DFT results

[PBEsol on r2SCAN geometries] tetragonal TiAlN2 (I4_1/amd, tetragonal), Si at the Ti position, alloy with ordered site occupancies (remark: not checked against measurements): solution energy (against bulk Si and bulk Ti) = 2.95 eV
[HSE06 + transition-state theory with a kT/h prefactor] N dangling bond with three Ga back bonds close to the interface of Al2O3 on (0001) GaN, 1.1 Å into the GaN from interface 2, the N face, (000-1), of GaN against Al2O3, total charge +1, reaction: among the atoms of N-H + H on an anion, a step that breaks N-H and O-H and forms N-H, Al-O and O-H (remark: one path at one site in one model; a more direct path may be much lower; the reactants have a lower arrangement; not checked against measurements): log10 of the zero-point-corrected forward rate per second (at 125 °C) = 3.6, log10 of the zero-point-corrected forward rate per second (at 400 °C) = 7.6
[rev-vdW-DF2] reaction SiH2N(CH3)2* → N(CH3)2* + SiH2* on Si/Ti-terminated C54-TiSi2(131) (axes a < b < c) (remark: not checked against measurements): reaction energy (each species adsorbed separately) = 0.05 eV
[binary-encounter-Bethe (BEB) theory on Hartree-Fock orbitals with an ωB97M-V threshold] gaseous ZnI, name: zinc monoiodide (remark: not checked against measurements): total electron-impact ionization cross section at 70 eV = 8.47 Å², total electron-impact ionization cross section at 100 eV = 7.81 Å², total electron-impact ionization cross section at 200 eV = 5.97 Å², total electron-impact ionization cross section at 500 eV = 3.59 Å², total electron-impact ionization cross section at 1000 eV = 2.24 Å²
[B3LYP-D4/C-PCM with 12 explicit outer waters] aqueous species VO2Cl2(OH)²⁻, trigonal bipyramid, spin singlet: mean bond length from V to Cl = 2.514 Å, mean bond length from V to oxo = 1.633 Å, mean bond length from V to hydroxide = 1.833 Å, number of hydrogen bonds donated to the outer waters = 1, number of hydrogen bonds accepted from the outer waters = 9
[DFT-r2SCAN] Cl at the coincidence-site-lattice (CSL) interface of Cu(111) and trigonal Ta2N(0001) with Ta termination, solute replacing Cu, d = 0.6 Å from the interface plane, solute density 1/0.72 nm⁻², coincidence cell 13:9, twist 13.9°, ε(Ta2N) = -1.2%, -1.2% (remark: not checked against measurements; an idealized interface, with no sites tried inside the Ta2N): segregation energy from a substitutional site in bulk Cu (negative if bound) = -0.34 eV
[rev-vdW-DF2] the reaction TiI4* + AlCl3* → AlCl3I* + TiI3* on Al-terminated Al3Ti(110) (remark: this method missed its lab check; the program warned about an electronic state; only an estimate, as no saddle converged): activation barrier from the separately adsorbed reactants = 1.45 eV
[ωB97M-V//r2SCAN+rVV10 with a CCSD(T) cluster correction] Si(111) with every top Si atom bearing a single H, etch step (*Si)2Si(OH)2 + HF(g) → (*Si)SiF(OH)2 + *SiH (HF breaking the Si-Si back bond; once the site has reacted with 1 H2O), 1.15 nm² supercell (remark: r2SCAN+rVV10 missed its lab check on barriers): activation barrier (from the adsorbed state) = 1.88 eV, transition-state energy (relative to the separated reactants) = 1.43 eV, reverse barrier = 2.60 eV
[r2SCAN with a full core hole] InGaZnO4 in a low-density amorphous state at 5.24 g/cm³, O atom (neighbours Zn at 1.94 Å (which has 4 O), Ga at 1.95 Å (5 O), Zn at 2.04 Å (4 O), In at 2.17 Å (5 O)), quenched, defect-free, sample ID 2, 1 eV broadening applied, energy calibrant: measured ZnO peak (remark: such values missed their lab check; a learned potential made the glass): onset of the O K-edge absorption (where the cross-section reaches 0.25 Mb) = 532.30 eV, centroid of the O K-edge absorption (over 528 to 548 eV) = 538.70 eV, peak energy of the O K-edge absorption (1st of 2 peaks) = 534.8 eV, peak energy of the O K-edge absorption (2nd of 2 peaks) = 538.2 eV
[DFT-HSE06] zinc-blende AlAs (F-43m), interstitial H, in the lowest form on its migration path (remark: not checked against measurements): lowest principal value of the elastic dipole (positive if it expands the crystal) (charge +1, Fermi level at the valence band top) = 3.9 eV, middle principal value of the elastic dipole (positive if it expands the crystal) (charge +1, Fermi level at the valence band top) = 3.9 eV, highest principal value of the elastic dipole (positive if it expands the crystal) (charge +1, Fermi level at the valence band top) = 7.2 eV
[scalar-relativistic LDA] isolated system of one neutral tin atom and one neutral rhenium atom, b = 0 trajectory on the lowest electronic state found, as a function of relative translational energy (remark: not checked against measurements; lacks spin-orbit coupling, which matters here): distance of closest approach (at 1 eV) = 1.939 Å, distance of closest approach (at 3 eV) = 1.873 Å, distance of closest approach (at 10 eV) = 1.724 Å, distance of closest approach (at 30 eV) = 1.513 Å, distance of closest approach (at 100 eV) = 1.237 Å
[CCSD(T)//ωB97X-D3(BJ)] protonolysis reaction MoCl5(g) + H2O2(g) → Mo(OOH)Cl4(g) + HCl(g) (remark: the same calculation in ωB97M-V missed its lab check on transition metals' reaction enthalpies): reaction enthalpy at 298 K = -26.8 kJ/mol
[r2SCAN+rVV10] COS on the bare molybdenum (110) surface, adsorbed without dissociation, 0.89/nm² (remark: partly dissociated, with a bond stretched by over 18%; at best metastable, as a reacted form is lower in r2SCAN+rVV10): deformation energy of the surface = 0.30 eV, deformation energy of the adsorbate = 4.70 eV, interaction energy of the deformed adsorbate and surface = -8.07 eV, nonlocal dispersion term of the adsorption energy = -0.36 eV, zero-point energy change on adsorption = -0.02 eV, highest harmonic wavenumber of the adsorbate = 1059 cm-1
[DFT-r2SCAN] diffusion of the Sc self-interstitial along the coincidence interface of Al3Sc(111) with O-terminated α-quartz SiO2(0001), lattices matched 3:4 by surface cells, in-plane rotation 30°, SiO2 lattice strained to fit by 1.7% and 1.7% (remark: this method missed its lab check; an idealized interface; metastable, as the host can rebuild around the defect; a path might leave an antisite behind; may depend on the cell's width; a lower structure may exist): migration barrier (along [10-1]) = 1.87 eV, migration barrier (along [-12-1]) = 1.87 eV
[r2SCAN ΔSCF] amorphous In-Zn-O with In:Zn = 1:1, nearest metal to an H on metal at an O vacancy holding one H (charge +1) (remark: not checked against measurements; a learned potential made the glass; without the cell's charged background, about 0.2 eV higher per unit of positive charge; some sites include a lasting rearrangement of the glass): core-level In 3d binding-energy shift (relative to its element's mean in the defect-free film, mean over 6 sites where that is In) = 0.17 eV, core-level In 3d binding-energy shift (relative to its element's mean in the defect-free film, lowest of 6 sites where that is In) = -0.10 eV, core-level In 3d binding-energy shift (relative to its element's mean in the defect-free film, highest of 6 sites where that is In) = 0.64 eV, core-level Zn 2p binding-energy shift (relative to its element's mean in the defect-free film, mean over 6 sites where that is Zn) = 0.28 eV, core-level Zn 2p binding-energy shift (relative to its element's mean in the defect-free film, lowest of 6 sites where that is Zn) = 0.10 eV, core-level Zn 2p binding-energy shift (relative to its element's mean in the defect-free film, highest of 6 sites where that is Zn) = 0.46 eV
[DFT-r2SCAN] Cu solute at the (11-22)[1-100] symmetrical tilt grain boundary in hcp Ru, replacing Ru at the most compressed boundary site, coverage of one solute atom per 0.95 nm² (remark: this method missed its lab check): segregation energy from a substitutional site in bulk Ru (negative if bound) = -0.19 eV
[r2SCAN+rVV10] 5-cation-layer CeO2(111) slab (fluorite, Fm-3m) in vacuum, F substituted for O at 2 F per O, 1 O replaced per 51 Å² on each face (remark: not checked against measurements): mean bond length in cation layer 1 (counted from the surface, mean of both faces) = 2.309 Å, mean bond length in cation layer 2 (counted from the surface, mean of both faces) = 2.349 Å, mean bond length in cation layer 3 (counted from the surface, mean of both faces) = 2.350 Å
[DFT-r2SCAN] F_i in a-In-Ga-Zn-O (In:Ga:Zn = 1:4:1), fluoride site at q = -1, bond lengths F–Ga 1.84 Å and F–Zn 2.44 Å, EF at the CBM, referenced to ½F2 (remark: a learned potential made the glass; not checked against measurements; one site in one model): formation energy (charge -1) = -3.88 eV
[r2SCAN with HSE06 band edges] rutile SnO2 (P42/mnm), As on O's site (remark: a further charge may be stable; a lower state may be missing; this method missed its lab check): lowest stable charge = 0.00 e
[LAK] hexagonal BaSn5 (P6/mmm, hexagonal), crystal structure from r2SCAN: product ρλ of resistivity and mean free path (constant mean free path, along a) = 9.80 ×10⁻¹⁶ Ω m², product ρλ of resistivity and mean free path (constant mean free path, along c) = 35.9 ×10⁻¹⁶ Ω m², product ρλ of resistivity and mean free path (constant mean free path, from the conductivity's mean over directions) = 12.9 ×10⁻¹⁶ Ω m²
[rev-vdW-DF2] bare (111)-oriented Cu2O surface, ordered monolayer of the carboxylic acid C11H5F17O2 (R-COOH → RCOO* + H*, R = 1H,1H,2H,2H-perfluorodecyl, H* on a surface anion), molecular coverage 3.23 nm⁻², 1 per periodic cell (remark: this kind of calculation missed its lab check; such tilts were far too large; a non-stoichiometric surface may be more stable; includes a rearrangement of the surface): tilt of the tails from the surface normal = 39 degrees
[r2SCAN-D4/SMD//B3LYP-D4] H2O + GeF3(SiH3) → GeF3(OH) + SiH4 (in water), 1 molar in pure water, molecules treated as undissociated, explicit solvent omitted (remark: checked against only a few measurements): Gibbs energy of reaction at 25 °C = 1.9 kJ/mol
[ωB97M-V//ωB97X-D3(BJ)] the gas-phase dissociation PhOMe⁺ → OPh⁺ + CH3, parent molecule: anisole (remark: not checked against measurements): dissociation energy at 0 K = 3.23 eV
[HSE06 + transition-state theory with a kT/h prefactor] silicon dangling bond back-bonded to three silicon atoms near the interface of HfO2 with Si(001), 0.7 Å into the Si from interface 2, the lower (001) face of Si against HfO2, total charge +1, reaction: Si-H + H in a bond of the channel → bare Si + H2 (remark: one path at one site in one model; this method missed its lab check): log10 of the zero-point-corrected forward rate per second (at 125 °C) = 2.3, log10 of the zero-point-corrected forward rate per second (at 400 °C) = 6.9, log10 of the zero-point-corrected reverse rate per second (at 125 °C) = 7.7, log10 of the zero-point-corrected reverse rate per second (at 400 °C) = 10.1